DFT results

- O vacancy with added F near the interface of SiO2 on Si0.75Ge0.25(001) strained to Si, 0.4 Å into the amorphous SiO2 from interface 1: TASK (remark: one site in one model; its depth differs with its charge; the same calculation in HSE06 missed its lab check) (+1/0) charge transition level above the VBM of Si0.75Ge0.25 0.19 eV, (0/-1) charge transition level above the VBM of Si0.75Ge0.25 0.83 eV
- interstitial O defect in the near-interface region of a HfO2/SiO2/Si0.75Ge0.25(001) stack with the Si0.75Ge0.25 strained to match Si, 0.9 Å into the amorphous SiO2 from interface 1, the upper (001) face of Si0.75Ge0.25 against SiO2, bonded to 2 Si at charge 0, bonded to 2 Si at charge -2: HISS (remark: one site in one model; one charge is only metastable; its rebonding leaves an atom further out short of a bond; the defect moves or rebonds away from this site; not converged with the cell's size; its depth differs with its charge; the same calculation in HSE06 missed its lab check) (-1/-2) charge transition level above the VBM of Si0.75Ge0.25 -1.59 eV
- interstitial H near the interface of pseudomorphic Si on Si0.75Ge0.25(001), 2.7 Å into the Si0.75Ge0.25 from interface 1, bonded to 2 Si at charge +1, bonded to 1 Si at charge -1: TASK (remark: one site in one model; the same calculation in HSE06 missed its lab check) (+1/-1) charge transition level above the VBM of Si0.75Ge0.25 0.48 eV